First-principles data

According to PET-OMat-S (machine-learned potential), hexagonal yttrium nickel antimonide YNiSb [P63/mmc] has a lowest zone-centre optic mode frequency (negative when imaginary) of -62.96 1/cm.